rVV10 gives a freestanding sheet of Ge2Sb4STe7 (Pm) (layer count 2) an energy of cleavage of 0.53 J m-2.
rVV10 gives a freestanding sheet of SiBiTe3 (P-31m) (1-layer) an energy of cleavage of 0.34 J m-2.
r²SCAN+D3(BJ) predicts that a freestanding sheet of Zr2HfSe3Te3 (Cm) (layer count 2) has an energy of cleavage of 0.36 J m-2.
rVV10 predicts that a sheet of YHBrI (P-3m1) (1 layer) has an energy of cleavage of 0.30 J m-2.